DFT results

| Formula | Symmetry | Functional | Computed direct band gap [eV] | Computed band-gap energy (incl. SOC) [eV] |
|---|---|---|---|---|
| Cs2LiGa3F12 | R-3m | DFT-HSE06 | 8.18 | 8.04 |